First-principles data

tetragonal ZrTi2CrN4 (I4/mmm, #139), neutral titanium vacancy (VTi), 32 atoms per supercell, pure elements as reference by PBEsol => formation energy E_f 3.5 eV
TaCo2Ni (I-4m2) by PBEsol => elastic constant C12 220.1 GPa, elastic constant C13 188.6 GPa, elastic constant C33 379.1 GPa, elastic constant C44 148.4 GPa, largest on-site spin moment 0.900 Bohr magnetons, VRH Poisson's ratio 0.298
GdFe2B2 (I4/mmm), (100) surface, 7.2 Å film by HISS => computed bandgap 0.0 eV
rhombohedral barium bismuthate by BEEF-vdW => computed E_gap (HOMO-LUMO) 0.165 eV
Hf2Ti2C3N (R-3m) by MACE-MPA-0 (machine-learned potential) => heat of formation -1.1 eV per atom
monoclinic Al2B4AsP3Sb2 (Cm, #8) by r2SCAN => harmonic average of the effective mass of holes over crystal directions 0.271 m0, G_Hill 78.94 GPa, Young's modulus (Voigt–Reuss–Hill average) 189.5 GPa, energy of mixing ΔE_mix (reference states: AlB2P2Sb and AlB2As2Sb, both in space group P3m1) -23.70 meV per atom, VRH Poisson's ratio 0.200, empirically estimated Vickers hardness 11.92 GPa
tetragonal In2PdIrBa(100) (P4/nmm, #129), 7.0 Å thick by r2SCAN => work function Φ 3.6 eV
vanadium aluminum carbide MAX phase (P63/mmc, #194), magnesium atom occupying a vanadium lattice site (Mg_V), 1 in every 16 substituted by r2SCAN+rVV10 => substitution energy 2.0 eV